{"formula": "4H-silicon carbide", "case": "B interstitial, 4H polytype, charge state +3, C_3v symmetry", "xc": "HSE06 at r²SCAN's lattice", "mean separation of the defect's boron atom from 4 neighbouring carbon atoms [Å]": 1.741}